Se18Br2 (space group C2)
functional: r2SCAN+rVV10
volume: 27.5 Å³ per atom

NaBaBO3 (space group C2/m)
functional: DFT (r2SCAN)
calculated least direct gap: 4.47 eV

monoclinic CrF6NaSc (space group Pc)
functional: r2SCAN+U
remark: the magnetic order is undecided
net magnetic moment: 0.44 μB per atom

rhombohedral Ag3As2K3 (space group R-3m)
functional: r2SCAN+rVV10
formation energy: -0.42 eV per atom

tetragonal GeIrMnO6 (space group P-42_1m)
functional: DFT (r2SCAN)
formation energy: -1.56 eV per atom

LiAlSe2 (space group Pna21)
functional: r2SCANh
volume: 23.2 Å³ per atom

rhombohedral FLi (space group R3m), start: r²SCAN
functional: GW (G0W0 from r2SCAN)
calculated band gap: 14.68 eV
experiment: FLi (Fm-3m): band gap = 13.7 eV (single crystal, optical absorption)

CsAgCd2Te3 (space group P42/mmc)
functional: r2SCAN+rVV10
density: 5.51 g/cm³
energy above competing phases: 77 meV/atom
cohesive energy: 2.60 eV/atom